DFT results

Within rVV10, AsOF (space group Pna2₁) (+2% [001] uniaxial strain) (remark: doubtful: it relaxed to a cell whose proportions differ from the given one's by over 8%) is found to have an energy relative to the unstrained cell of 0.265 meV/atom and a uniaxial stress, positive in tension of 0.263 GPa.
GdCuO₂ (space group P6₃/mmc) (at 1.5 gigapascals) was studied in DD-r2SCANH, where its calculated band gap equals 4.2 eV.
Within DFT (r2SCAN), LaCuZnGe₂ (space group I4̄m2) is found to have a resistivity times mean free path, ρλ (along c) of 18.77 10⁻¹⁶ Ω m².
Li₂TlAlSe₄ (space group I4̄) (under biaxial strain of -1% in the (001) plane) was studied in DFT (r2SCAN), where its energy relative to the unstrained cell equals 0.573 meV/atom and its mean in-plane stress, positive in tension equals -0.370 GPa.
Within hybrid DFT (HSE06), SrCdC2N4 (space group R-3m) (2 + 2 superlattice) is found to have a calculated band gap of 3.7 eV.
Within DFT (r2SCAN), LaLuAg₂Cu₂Zn₆ (space group Imm2) ((010)-plane biaxial strain: +1.6%, cell clamped out of plane) is found to have a calculated band gap of 0.0 eV.
Cu₂ZnIn₂Se₄S (space group Cm) was studied in DFT (r2SCAN), where its density equals 5.443 g/cm³, its mean distance to the nearest neighbour equals 2.410 Å, its lattice constant a equals 21.07 Å, its lattice constant b equals 4.061 Å, its lattice constant c equals 5.701 Å and its β of the conventional cell equals 105.7 °.
Within hybrid DFT (HSE06), ordered Sn₀.₅Ge₀.₂₅Si₀.₂₅ (space group Pmm2) is found to have an elastic Debye temperature of 302.1 K.
Within MACE-MPA-0 (machine-learned potential), NiAl₅ (space group C2/m) (remark: without LO-TO splitting) is found to have a highest zone-center phonon of 340 cm⁻¹.
CaBi₂SO₃ (space group Cm) was studied in DFT (r2SCAN), where its density equals 6.001 g/cm³, its mean distance to the nearest neighbour equals 2.234 Å, its lattice constant a equals 11.24 Å, its lattice constant b equals 3.562 Å, its lattice constant c equals 7.652 Å and its β of the conventional cell equals 103.6 °.
YZn3Sb3 (space group P63/mmc) was studied in MN12-SX, where its calculated band gap equals 0.5 eV.
4H-SnS2 (space group P63mc) (+3% biaxial strain in the (0001) plane) was studied in CHGNet 0.3.0+D3(BJ) (machine-learned potential), where its energy relative to the unstrained cell equals 8.091 meV/atom and its mean in-plane stress, positive in tension equals 1.694 GPa.
Within DFT (LDA), AuPdIn (space group C2/m) is found to have a density of states within about 0.2 eV of the Fermi level of 0.377 states/eV per atom.
ZrB (space group Cmcm) was studied in DFT (r2SCAN), where its formation energy equals -0.7 eV per atom.
8H-silicon carbide (+3% [11̄00] uniaxial strain) was studied in PET-OMAD-S (machine-learned potential), where its energy relative to the unstrained cell equals 12.37 meV/atom and its uniaxial stress, positive in tension equals 12.69 GPa.
Within hybrid DFT (HSE06), Pd2AlGa (space group P4/mmm) is found to have an elastic constant C13 of 145.0 GPa, an elastic constant C33 of 204.0 GPa, an elastic constant C44 of 68.65 GPa, a Poisson's ratio (Hill average) of 0.372, a longitudinal speed of sound in a polycrystal of 4.995 km/s and a transverse speed of sound in a polycrystal of 2.257 km/s.